Computed values

With SevenNet-0 (machine-learned potential), we obtain for tetragonal silver thiophosphate (I-42m, no. 121) a modulus of rigidity (Hill average) of 8.75 GPa, a Hill-averaged Young's modulus of 24.76 GPa, a c<sub>11</sub> of 59.97 GPa, a c<sub>12</sub> of 48.93 GPa, a c<sub>13</sub> of 43.07 GPa and a c<sub>33</sub> of 52.36 GPa.
With SevenNet-0+D3(BJ) (machine-learned potential), we obtain for Ag4Sn2Se3STe2 (P1) a modulus of rigidity (Hill average) of 4.81 GPa, a Hill-averaged Young's modulus of 13.93 GPa, a max. Γ phonon freq. (computed cell) of 304.8 cm⁻¹, an energy of mixing ΔE<sub>mix</sub> (reference states: Ag<sub>2</sub>SnSe<sub>2</sub>Te and Ag<sub>2</sub>SnS<sub>2</sub>Te, both in space group Cmc21) of -0.393 meV atom⁻¹, a polycrystalline Poisson's ratio ν (Hill average) of 0.449 and a polycrystalline longitudinal sound velocity of 2.996 km s⁻¹.
With PET-MAD-S 1.6 (machine-learned potential), we obtain for rhombohedral ordered AlP<sub>0.6</sub>As<sub>0.4</sub> (R3m, no. 160) a modulus of rigidity (Hill average) of 44.23 GPa, a Hill-averaged Young's modulus of 110.8 GPa, a c<sub>11</sub> of 142.0 GPa, a c<sub>12</sub> of 45.09 GPa, a c<sub>13</sub> of 35.87 GPa and a c<sub>33</sub> of 152.5 GPa.
Calculations on MnInGaTe4 (I-4) with DFT (PBEsol) (remark: not the ground state) yield a modulus of rigidity (Hill average) of 15.48 GPa, a Hill-averaged Young's modulus of 39.54 GPa, a c<sub>11</sub> of 43.68 GPa, a c<sub>12</sub> of 25.63 GPa, a c<sub>13</sub> of 21.57 GPa and a c<sub>33</sub> of 41.41 GPa.
With PET-OMAD-S+D3(BJ) (machine-learned potential), we obtain for monoclinic Ga<sub>2</sub>ZnS<sub>2</sub>Te<sub>2</sub> (C2, no. 5) a modulus of rigidity (Hill average) of 25.11 GPa, a Hill-averaged Young's modulus of 63.55 GPa, a polycrystalline Poisson's ratio ν (Hill average) of 0.265, a polycrystalline longitudinal sound velocity of 3.896 km s⁻¹, a v<sub>t</sub> (polycrystal) of 2.202 km s⁻¹ and an elastic-constant Debye temperature T<sub>D</sub> of 252.8 K.
With DFT (PBEsol), we obtain for monoclinic AgYGe<sub>2</sub>S<sub>4</sub> (P2/m, no. 10) a modulus of rigidity (Hill average) of 34.65 GPa, a Hill-averaged Young's modulus of 90.26 GPa, a polycrystalline Poisson's ratio ν (Hill average) of 0.302, a polycrystalline longitudinal sound velocity of 4.994 km s⁻¹ and a v<sub>t</sub> (polycrystal) of 2.657 km s⁻¹.
With DFT (PBEsol), we obtain for tetragonal ScYP<sub>2</sub> (P4/mmm, no. 123) a modulus of rigidity (Hill average) of 63.63 GPa, a Hill-averaged Young's modulus of 156.3 GPa, a max. Γ phonon freq. (computed cell) of 338.1 cm⁻¹, an energy of mixing ΔE<sub>mix</sub> (reference states: ScP and YP, both in space group Fm-3m) of 51.72 meV atom⁻¹, a polycrystalline Poisson's ratio ν (Hill average) of 0.228 and a polycrystalline longitudinal sound velocity of 6.689 km s⁻¹.
Calculations on monoclinic ordered HgS<sub>0.5</sub>Se<sub>0.25</sub>Te<sub>0.25</sub> (Cm, no. 8) with r2SCAN meta-GGA yield a modulus of rigidity (Hill average) of 12.09 GPa, a Hill-averaged Young's modulus of 33.33 GPa, a polycrystalline Poisson's ratio ν (Hill average) of 0.379, a polycrystalline longitudinal sound velocity of 2.841 km s⁻¹, a v<sub>t</sub> (polycrystal) of 1.256 km s⁻¹ and an elastic-constant Debye temperature T<sub>D</sub> of 137.3 K.
With SevenNet-l3i5 (machine-learned potential), we obtain for trigonal Pb<sub>9</sub>GdLa<sub>2</sub> (P-3m1, no. 164) a modulus of rigidity (Hill average) of 8.89 GPa, a Hill-averaged Young's modulus of 25.06 GPa, a max. Γ phonon freq. (computed cell) of 100.4 cm⁻¹, an energy of mixing ΔE<sub>mix</sub> (reference states: GdPb<sub>3</sub> and LaPb<sub>3</sub>, both in space group Pm-3m) of -0.514 meV atom⁻¹, a polycrystalline Poisson's ratio ν (Hill average) of 0.410 and a polycrystalline longitudinal sound velocity of 2.356 km s⁻¹.
With r2SCAN meta-GGA, we obtain for trigonal Al<sub>2</sub>InPAs<sub>2</sub> (P3m1, no. 156) a modulus of rigidity (Hill average) of 40.15 GPa, a Hill-averaged Young's modulus of 101.9 GPa, a c<sub>11</sub> of 133.9 GPa, a c<sub>12</sub> of 46.10 GPa and a c<sub>13</sub> of 38.57 GPa.
Calculations on triclinic Ag<sub>2</sub>AcBSeS<sub>3</sub> (P1, no. 1) with SevenNet-0 (machine-learned potential) yield a modulus of rigidity (Hill average) of 18.81 GPa, a Hill-averaged Young's modulus of 50.64 GPa, a max. Γ phonon freq. (computed cell) of 543.0 cm⁻¹, an energy of mixing ΔE<sub>mix</sub> (reference states: AcAg<sub>2</sub>BS<sub>4</sub> and AcAg<sub>2</sub>BSe<sub>4</sub>, both in space group I222) of 1.629 meV atom⁻¹, a polycrystalline Poisson's ratio ν (Hill average) of 0.346 and a polycrystalline longitudinal sound velocity of 3.590 km s⁻¹.
With DFT (PBEsol), we obtain for monoclinic ScPbO<sub>2</sub>F (P2<sub>1</sub>/m, no. 11) a modulus of rigidity (Hill average) of 24.09 GPa, a Hill-averaged Young's modulus of 61.36 GPa, a polycrystalline Poisson's ratio ν (Hill average) of 0.274, a polycrystalline longitudinal sound velocity of 3.440 km s⁻¹ and a v<sub>t</sub> (polycrystal) of 1.921 km s⁻¹.
Calculations on Sc4GaAl3N8 (R3m) with DFT (PBEsol) yield a modulus of rigidity (Hill average) of 162.4 GPa, a Hill-averaged Young's modulus of 393.6 GPa, a c<sub>11</sub> of 458.8 GPa, a c<sub>12</sub> of 127.2 GPa and a c<sub>13</sub> of 90.76 GPa.
Calculations on monoclinic SnMgPAs (Cc, no. 9) with SevenNet-0 (machine-learned potential) yield a modulus of rigidity (Hill average) of 17.37 GPa, a Hill-averaged Young's modulus of 46.56 GPa, a polycrystalline Poisson's ratio ν (Hill average) of 0.340, a polycrystalline longitudinal sound velocity of 4.318 km s⁻¹, a v<sub>t</sub> (polycrystal) of 2.126 km s⁻¹ and an elastic-constant Debye temperature T<sub>D</sub> of 237.2 K.
With PET-OMat-S (machine-learned potential), we obtain for orthorhombic AlGa<sub>2</sub>As<sub>3</sub> (C222<sub>1</sub>, no. 20) a modulus of rigidity (Hill average) of 39.45 GPa, a Hill-averaged Young's modulus of 97.60 GPa, a polycrystalline Poisson's ratio ν (Hill average) of 0.237, a Vickers hardness H<sub>V</sub> from an empirical formula of 5.958 GPa, a polycrystalline longitudinal sound velocity of 5.007 km s⁻¹ and a v<sub>t</sub> (polycrystal) of 2.940 km s⁻¹.
Calculations on orthorhombic Ga<sub>3</sub>Au<sub>6</sub>NbTa<sub>2</sub> (Cmmm, no. 65) with MACE-MPA-0 (machine-learned potential) (remark: doubtful: the cell is unstable against strain in DFT) yield a modulus of rigidity (Hill average) of 16.24 GPa, a Hill-averaged Young's modulus of 46.65 GPa, a polycrystalline Poisson's ratio ν (Hill average) of 0.437, a polycrystalline longitudinal sound velocity of 3.116 km s⁻¹, a v<sub>t</sub> (polycrystal) of 1.045 km s⁻¹ and an elastic-constant Debye temperature T<sub>D</sub> of 137.2 K.
Calculations on orthorhombic ScSbS<sub>2</sub>F<sub>2</sub> (Pmn2<sub>1</sub>, no. 31) with rVV10 yield a modulus of rigidity (Hill average) of 13.13 GPa, a Hill-averaged Young's modulus of 34.02 GPa, a polycrystalline Poisson's ratio ν (Hill average) of 0.295, a polycrystalline longitudinal sound velocity of 3.532 km s⁻¹ and a v<sub>t</sub> (polycrystal) of 1.903 km s⁻¹.
With PET-OMAD-S (machine-learned potential), we obtain for trigonal Bi<sub>2</sub>Ca<sub>2</sub>Ba (P-3m1, no. 164) a modulus of rigidity (Hill average) of 14.90 GPa, a Hill-averaged Young's modulus of 37.81 GPa, a c<sub>11</sub> of 47.00 GPa, a c<sub>12</sub> of 19.31 GPa, a c<sub>13</sub> of 20.72 GPa and a c<sub>33</sub> of 32.81 GPa.
With PET-MAD-S 1.6 (machine-learned potential), we obtain for orthorhombic Sn<sub>2</sub>Ge<sub>5</sub>C (Cmm2, no. 35) a modulus of rigidity (Hill average) of 39.30 GPa, a Hill-averaged Young's modulus of 99.66 GPa, a max. Γ phonon freq. (computed cell) of 515.3 cm⁻¹, a polycrystalline Poisson's ratio ν (Hill average) of 0.268, a Vickers hardness H<sub>V</sub> from an empirical formula of 5.934 GPa and a polycrystalline longitudinal sound velocity of 4.664 km s⁻¹.
With MACE-MPA-0 (machine-learned potential), we obtain for orthorhombic BiBa<sub>2</sub>KO<sub>5</sub> (Immm, no. 71) a modulus of rigidity (Hill average) of 28.76 GPa, a Hill-averaged Young's modulus of 75.26 GPa, a polycrystalline Poisson's ratio ν (Hill average) of 0.308, a polycrystalline longitudinal sound velocity of 4.308 km s⁻¹, a v<sub>t</sub> (polycrystal) of 2.267 km s⁻¹ and an elastic-constant Debye temperature T<sub>D</sub> of 278.6 K.
With DFT (PBEsol), we obtain for Ba2ScAsO6 (Fm-3m) a modulus of rigidity (Hill average) of 104.1 GPa, a Hill-averaged Young's modulus of 256.6 GPa, a c<sub>11</sub> of 279.4 GPa, a c<sub>12</sub> of 100.3 GPa and a c<sub>44</sub> of 115.1 GPa.
Calculations on triclinic IrCdRbIBr<sub>3</sub>Cl<sub>2</sub> (P1, no. 1) with PET-MAD-S 1.6 (machine-learned potential) yield a modulus of rigidity (Hill average) of 6.44 GPa, a Hill-averaged Young's modulus of 16.97 GPa, a max. Γ phonon freq. (computed cell) of 305.4 cm⁻¹, an energy of mixing ΔE<sub>mix</sub> (reference states: RbCdIrBr<sub>4</sub>Cl<sub>2</sub> and RbCdIrI<sub>4</sub>Cl<sub>2</sub>, both in space group C2) of -3.045 meV atom⁻¹, a polycrystalline Poisson's ratio ν (Hill average) of 0.318 and a polycrystalline longitudinal sound velocity of 2.310 km s⁻¹.
Calculations on HgGa4As4S (R3m) with DFT (PBEsol) yield a modulus of rigidity (Hill average) of 37.13 GPa, a Hill-averaged Young's modulus of 94.07 GPa, a c<sub>11</sub> of 120.7 GPa, a c<sub>12</sub> of 39.90 GPa and a c<sub>13</sub> of 36.28 GPa.
With DFT (PBEsol), we obtain for orthorhombic Ga<sub>2</sub>InP<sub>2</sub>Sb (Imm2, no. 44) a modulus of rigidity (Hill average) of 33.83 GPa, a Hill-averaged Young's modulus of 86.46 GPa, a polycrystalline Poisson's ratio ν (Hill average) of 0.278, a Vickers hardness H<sub>V</sub> from an empirical formula of 5.109 GPa, a polycrystalline longitudinal sound velocity of 4.705 km s⁻¹ and a v<sub>t</sub> (polycrystal) of 2.610 km s⁻¹.
With SevenNet-0 (machine-learned potential), we obtain for orthorhombic TaLaN<sub>2</sub>O (Ima2, no. 46) (remark: doubtful) a modulus of rigidity (Hill average) of 75.57 GPa, a Hill-averaged Young's modulus of 200.7 GPa, a polycrystalline Poisson's ratio ν (Hill average) of 0.328, a polycrystalline longitudinal sound velocity of 5.718 km s⁻¹, a v<sub>t</sub> (polycrystal) of 2.894 km s⁻¹ and an elastic-constant Debye temperature T<sub>D</sub> of 406.7 K.
Calculations on Au₂ZnSnS₃Se (P1) with DFT (PBEsol) yield a modulus of rigidity (Hill average) of 15.68 GPa, a Hill-averaged Young's modulus of 41.58 GPa, a polycrystalline Poisson's ratio ν (Hill average) of 0.326, a polycrystalline longitudinal sound velocity of 2.949 km s⁻¹ and a v<sub>t</sub> (polycrystal) of 1.498 km s⁻¹.
With DFT (PBEsol), we obtain for Cs2HgCl (Cmcm) a modulus of rigidity (Hill average) of 3.76 GPa, a Hill-averaged Young's modulus of 9.82 GPa, a polycrystalline Poisson's ratio ν (Hill average) of 0.306, a polycrystalline longitudinal sound velocity of 1.709 km s⁻¹, a v<sub>t</sub> (polycrystal) of 0.903 km s⁻¹ and an elastic-constant Debye temperature T<sub>D</sub> of 84.38 K.
Calculations on rhombohedral SnMgAsSb (R3m, no. 160) with PET-OMat-S (machine-learned potential) yield a modulus of rigidity (Hill average) of 15.68 GPa, a Hill-averaged Young's modulus of 40.86 GPa, a c<sub>11</sub> of 70.41 GPa, a c<sub>12</sub> of 30.48 GPa, a c<sub>13</sub> of 15.36 GPa and a c<sub>33</sub> of 54.44 GPa.
With DFT-LDA, we obtain for filled beta-cristobalite-type TaCsN<sub>2</sub> (Fd-3m, no. 227) a modulus of rigidity (Hill average) of 31.85 GPa, a Hill-averaged Young's modulus of 87.47 GPa, a c<sub>11</sub> of 141.8 GPa, a c<sub>12</sub> of 101.4 GPa and a c<sub>44</sub> of 43.23 GPa.
Calculations on Mg4SiGe3N8 (P1) with PET-MAD-S 1.6 (machine-learned potential) yield a modulus of rigidity (Hill average) of 97.43 GPa, a Hill-averaged Young's modulus of 243.4 GPa, a max. Γ phonon freq. (computed cell) of 851.9 cm⁻¹, an energy of mixing ΔE<sub>mix</sub> (reference states: MgSiN<sub>2</sub> and MgGeN<sub>2</sub>, both in space group Pna21) of 2.372 meV atom⁻¹, a polycrystalline Poisson's ratio ν (Hill average) of 0.249 and a polycrystalline longitudinal sound velocity of 8.411 km s⁻¹.
With DFT (PBEsol), we obtain for trigonal MgHg<sub>5</sub>S<sub>4</sub>Te<sub>2</sub> (P3m1, no. 156) a modulus of rigidity (Hill average) of 14.06 GPa, a Hill-averaged Young's modulus of 38.59 GPa, a c<sub>11</sub> of 70.08 GPa, a c<sub>12</sub> of 42.92 GPa, a c<sub>13</sub> of 37.41 GPa and a c<sub>33</sub> of 79.21 GPa.
Calculations on rhombohedral SnKAs (R3m, no. 160) with MACE-MPA-0 (machine-learned potential) yield a modulus of rigidity (Hill average) of 15.85 GPa, a Hill-averaged Young's modulus of 39.46 GPa, a c<sub>11</sub> of 51.96 GPa, a c<sub>12</sub> of 15.20 GPa, a c<sub>13</sub> of 12.80 GPa and a c<sub>33</sub> of 46.74 GPa.